Calculated properties

| Formula | Case | Theory | Remark | Initial-state O 1s core-level binding energy shift relative to the O average in the defect-free film [eV] | Initial-state O 1s core-level binding energy shift relative to the same atom in the defect-free structure [eV] |
|---|---|---|---|---|---|
| amorphous In-Ga oxide (In:Ga = 3:1) | O atom (bonded to 1 In and 2 Ga; 3.18 Å from the defect) at an O vacancy (charge 0; the missing O was bonded to 1 In and 2 Ga; nearest metals Ga at 1.6 Å, Ga at 1.9 Å, In at 2.0 Å, Ga at 3.2 Å and In at 3.2 Å) | r2SCAN | not checked against measurements; a learned potential made the glass; with the core hole its sign may differ | 0.43 | 0.01 |